When the reaction BuCHCH2 → C6H11* + H* (by C-H scission; BuCHCH2 = 1-hexene) on clean (110) surface of tungsten (simulation cell cross-section 1.13 nm²) is calculated with r2SCAN+rVV10, the q$_{Bader}$ of the reacting W atom at the transition state is 0.35 e, the q$_{Bader}$ of the reacting C atom at the transition state is -0.12 e and the q$_{Bader}$ of the reacting H atom at the transition state is -0.18 e.